Experiment gives BN (cubic, F-43m) an electron affinity of -0.3 eV. According to rev-vdW-DF2, a 2D sheet of BN [Fmm2] (2-layer stack) has an electron affinity (EA) of 1.83 eV.